monoclinic CdAlSiN3 (P2_1) by PBEsol → E_f -0.94 eV per atom
TiNbTa4C6 (C2/m) by PBEsol → E_f -0.75 eV per atom
orthorhombic BaSr2S3 (Immm) by HSE06 → E_f -2.31 eV per atom
cubic MgTiRhAl (F-43m) by LDA → E_f -0.59 eV per atom
trigonal TiTa2V3C3 (P3m1) by optPBE-vdW → E_f -0.55 eV per atom
rhombohedral Al5N2As3 (R3m) by LDA (remark: doubtful: it includes the strain energy of another functional's geometry) → E_f -0.54 eV per atom
BaAg2Sn3 (P6/mmm) by LDA → E_f -0.33 eV per atom
tetragonal AuInSb2 (P4/mmm) by PET-OMat-S (machine-learned potential) → E_f 0.10 eV per atom
V4AuSiC2 (P-6m2) by r2SCAN+SOC → E_f -0.54 eV per atom
TaNbN (P31m) by r2SCAN-L → E_f -1.00 eV per atom
tetragonal ScRuRh2B (P4/mmm) by r²SCAN → E_f -0.66 eV per atom
monoclinic ZrO2 (C2/m) by AM05 → E_f -3.43 eV per atom; vs measured: ZrO2 (phase not stated): formation enthalpy -259 kcal/mol (298 K)
hexagonal SnCuP (P-62m) by HSE06 → E_f 0.16 eV per atom
tetragonal Sc4BiSb3S4 (I4mm) by PET-OMat-S (machine-learned potential) → E_f -1.18 eV per atom
trigonal InAl2As2Bi (P3m1) by PBEsol+D3 → E_f -0.16 eV per atom
tetragonal Na2Mg2SbP (P4mm), (1,1) superlattice by r²SCAN → E_f -0.68 eV per atom